Crystal  Space group  Theory  Result  measured
Sc₄GeTe₃  R-3m  r2SCAN+rVV10  density 5.46 g/cm³; energy above competing phases 45 meV/atom; cohesive energy 4.81 eV/atom; states at Fermi level 0.44 per eV per atom  -
CdTi₃N₂  P6₃/mmc  r²SCAN  density 6.20 g/cm³; energy above competing phases 20 meV/atom; cohesive energy 5.50 eV/atom; states at Fermi level 0.29 per eV per atom  -
Ca₆ZnMnO₈  P4/mmm  r2SCAN+U  density 3.92 g/cm³; energy above competing phases 66 meV/atom  -
Zr₂TaC₂  C2/m  r²SCAN  density 8.81 g/cm³; energy above competing phases 25 meV/atom; cohesive energy 7.75 eV/atom; states at Fermi level 0.27 per eV per atom  -
Ag₂MnSiSe₄  Pc  r²SCAN  density 5.13 g/cm³; energy above competing phases 4 meV/atom; cohesive energy 3.46 eV/atom  -
Ni₂GeSi  P2₁/m  r²SCAN  density 7.18 g/cm³; energy above competing phases 33 meV/atom; cohesive energy 4.83 eV/atom; states at Fermi level 0.27 per eV per atom  -
Cu₂CdSnSe₂S₂  C2  r2SCAN+rVV10  density 5.36 g/cm³; energy above competing phases 18 meV/atom; cohesive energy 3.56 eV/atom  -
W₂AlB₂  P4/mbm  r²SCAN  density 12.76 g/cm³; energy above competing phases 4 meV/atom; cohesive energy 6.72 eV/atom; states at Fermi level 0.35 per eV per atom  -
Mg₄Pt₂Cd  R-3m  r²SCAN  density 7.73 g/cm³; energy above competing phases -5 meV/atom; cohesive energy 3.39 eV/atom; states at Fermi level 0.34 per eV per atom  -
Hg₃CdTe₄  P-43m  r2SCAN+rVV10  density 7.31 g/cm³; energy above competing phases 4 meV/atom; cohesive energy 1.92 eV/atom  -
Fe₇Al₃  R-3m  r²SCAN  density 6.42 g/cm³; energy above competing phases 73 meV/atom; cohesive energy 4.48 eV/atom; states at Fermi level 0.99 per eV per atom  -
CsYZnTe₃  Cmcm  r²SCAN  density 5.02 g/cm³; energy above competing phases -22 meV/atom; cohesive energy 3.50 eV/atom  density 5.229 g/cm³ (orthorhombic, 153 K, calculated from X-ray cell)
Li₂BeGeSe₄  I-4  r²SCAN  density 3.95 g/cm³; energy above competing phases -14 meV/atom; cohesive energy 3.55 eV/atom  -
AcRh₆Sn₄  P-6m2  r²SCAN  density 10.62 g/cm³; energy above competing phases 3 meV/atom; cohesive energy 5.05 eV/atom; states at Fermi level 0.37 per eV per atom  -
Ca₃GaN₃  C2/m  r²SCAN  density 3.72 g/cm³; energy above competing phases 57 meV/atom; cohesive energy 4.26 eV/atom  -
CoZnGa₂  P4₂/mnm  r²SCAN  density 7.27 g/cm³; energy above competing phases -4 meV/atom; cohesive energy 3.14 eV/atom; states at Fermi level 0.22 per eV per atom  -
ScIrO4  P21/c  r²SCAN  density 7.46 g/cm³; energy above competing phases 29 meV/atom; cohesive energy 5.81 eV/atom  -
K₃InSb₂  Ibam  r²SCAN  density 3.28 g/cm³; energy above competing phases -11 meV/atom; cohesive energy 2.26 eV/atom  -
CsCl-type GdAu  -  r²SCAN  density 12.40 g/cm³; energy above competing phases 38 meV/atom; cohesive energy 4.57 eV/atom; states at Fermi level 0.53 per eV per atom  -
Mg3CdS4  Pmn21  r2SCAN+rVV10  density 2.83 g/cm³; energy above competing phases 36 meV/atom; cohesive energy 3.81 eV/atom  -
Sr2LaCu4O8  Cmmm  r²SCAN  density 5.85 g/cm³; energy above competing phases 23 meV/atom; cohesive energy 4.93 eV/atom; states at Fermi level 0.15 per eV per atom  -
KPtAg  Imma  r2SCAN+rVV10  density 9.14 g/cm³; energy above competing phases 9 meV/atom; cohesive energy 3.54 eV/atom; states at Fermi level 0.20 per eV per atom  -
MgBe₂N₂  P-3m1  r²SCAN  density 3.09 g/cm³; energy above competing phases -93 meV/atom; cohesive energy 4.99 eV/atom  -
KPrSiSe₄  P2₁  r²SCAN  density 4.21 g/cm³; energy above competing phases -43 meV/atom  KPrSiSe4 (monoclinic): density 4.357 g/cm³ (single crystal, calculated from X-ray cell)
BaNd2ZnS5  I4/mcm  r²SCAN  density 5.09 g/cm³; energy above competing phases 14 meV/atom  -
TaCoB₂  Pnma  r²SCAN  density 11.56 g/cm³; energy above competing phases 18 meV/atom; cohesive energy 6.88 eV/atom; states at Fermi level 0.33 per eV per atom  -
Ti₂NbO₆  P4₂/mnm  r2SCAN+rVV10  density 4.84 g/cm³; energy above competing phases 6 meV/atom; cohesive energy 6.94 eV/atom; states at Fermi level 0.34 per eV per atom  -
Heusler Ni₂MnGe  -  r²SCAN  density 8.48 g/cm³; energy above competing phases 27 meV/atom; cohesive energy 4.38 eV/atom; states at Fermi level 0.52 per eV per atom  -
CaZn2N2  P-3m1  r²SCAN  density 5.38 g/cm³; energy above competing phases -94 meV/atom; cohesive energy 3.46 eV/atom  -
ZrSn₄O₁₀  P-1  r²SCAN  density 6.55 g/cm³; energy above competing phases 28 meV/atom; cohesive energy 5.36 eV/atom  -
MgCd₂O₃  Cmc2₁  r²SCAN  density 5.66 g/cm³; energy above competing phases 85 meV/atom; cohesive energy 3.80 eV/atom  -
InOBr  Pmmn  r2SCAN+rVV10  density 5.49 g/cm³; energy above competing phases -2 meV/atom; cohesive energy 3.84 eV/atom  -